First-principles data

Ca on Hf's site next to N on O's site in monoclinic HfO2 (space group P21/c) (charge +1, spin 1, on the O site with 3 Hf at a mean 2.08 Å, about C1 symmetry, nucleus: Hf with 6 O at 2.04 to 2.20 Å and 1 N at 2.30 Å, 2.3 Å from the atom with the most spin) was studied in hybrid DFT (HSE06) (remark: the isotropic part lacks core polarization), where its Hf-177 isotropic HFCC equals 12.1 MHz and its ¹⁷⁷Hf dipolar HFC A$_{dip}$ (A∥ = A$_{iso}$ + 2A_dip) equals 3.52 MHz.